Computed values

DFT-PBEsol predicts that Cd7ZnS8 (P3m1) (+0.8% biaxial strain in the (11-20) plane) has a mean electron mass of 0.12 electron masses.